Computed values

When a boron interstitial (B(i)) in hexagonal InN is calculated with DD-RSH-CAM + a hydrogenic model with r2SCAN's band mass (remark: an unsure finite-size correction; a lower state may be missing; this method missed its lab check), the (3+/2+) triple donor level above the valence band is 0.63 eV, the (3+/2+) triple donor level below the conduction band is 0.05 eV, the (2+/+) double donor level above the valence band is 0.66 eV, the (2+/+) double donor level below the conduction band is 0.02 eV, the (+/0) donor level above the valence band is 0.68 eV and the donor ionization energy (+/0) is 0.00 eV. We ran rev-vdW-DF2//r2SCAN+rVV10 on the reaction [C4H4N]* + MoCl5 → Cl* + [C4H4N]MoCl4 at a full inhibitor layer of pyrrole (bound by pyrrole + OH* → C4H4N* + H2O; 2.7 per nm²), less one molecule per cell, on non-crystalline Al2O3 with 7.2 surface OH groups per square nanometer (1.11 nm² cell) (remark: not checked against measurements; from a constrained structure, not a true saddle; one patch of a glass that a learned potential made; the slab has a lower form) and found that its E_TS relative to the separated reactants is -0.85 eV and its activation barrier relative to the adsorbed state is 0.63 eV. We ran PBEsol ΔSCF on r2SCAN+rVV10 geometries on a C atom (in C3H9Si; bonded to 3 H and Si; one of 3 alike) of the adsorbed product of the step SiMe3(NMe2) → SiMe3* + NMe2* on bare Ge(100) in the p(2×2) buckled-dimer reconstruction (coverage 0.78 per nm²) (remark: not checked against measurements; the product may have lower forms) and found that its E_B(C 1s) − E_B(C 1s of C bonded to 3 H and one Si in SiMe3(NMe2) gas) is -1.03 eV. We ran HSE06 on r2SCAN geometries on an O atom (bonded to 2 In and 2 Ga; 3.71 Å from the defect) at interstitial H (charge +1; as a hydroxyl; nearest metals Ga at 2.4 Å, Ga at 2.4 Å, Ga at 2.7 Å, Ga at 2.8 Å and Ga at 3.0 Å) in indium gallium oxide (amorphous, 1 In per 2 Ga) (remark: such values missed their lab check; a learned potential made the glass; includes a lasting rearrangement of the glass; the sign means little, as η is near 1) and found that its ¹⁷O quadrupole coupling C_Q (eQV_zz/h) is -1.97 MHz. We ran RPBE on rescaled r2SCAN geometries on a suspended 1.65 nm diameter [100]-oriented nanowire of WSi2 (I4/mmm) (51 atoms per repeat, as W17Si34) (remark: this method missed its lab check on elements' work functions) and found that its electron work function is 4.46 eV. When a C atom (bonded to H and 2 O) of intact adsorbed HCOOH on bare Ir(111) surface (coverage 0.98 per nm²) is calculated with RPBE ΔSCF on r2SCAN+rVV10 geometries (remark: not checked against measurements), the C 1s CLS after adding the surface's pre-adsorption work function (ref. C bonded to H and 2 O in HCOOH gas) is -2.77 eV. When N on O's site in amorphous Ga-Zn oxide (Ga:Zn = 1:2) (at an O site originally bonded to Ga at 1.82 Å, Zn at 1.92 Å, Zn at 1.99 Å) is calculated with DFT-HSE06 (remark: a learned potential made the glass; not checked against measurements, and a related check on crystals missed; one site in one model), the O vacancy filling energy relative to ½N2 (q = 0 empty, q = -1 filled, E_F at the CBM, negative if exothermic) is -0.18 eV and the O vacancy filling energy relative to ½N2 (q = +2 empty, q = -1 filled, E_F at the CBM, negative if exothermic) is -1.51 eV. We ran DFT-HSE06 on the C interstitial near the SiO2/4H-SiC(11-20) interface (4.7 Å into the amorphous SiO2 from interface 1, bonded to 2 O + 1 Si at charge +2, bonded to 1 O + 2 Si at charge -2) (remark: one site in one model; includes a wider rearrangement of the stack; the defect moves or rebonds away from this site; not converged with the cell's size; this method missed its lab check) and found that its effective U for charge state +1 is -1.73 eV and its effective U for charge state 0 is 1.93 eV.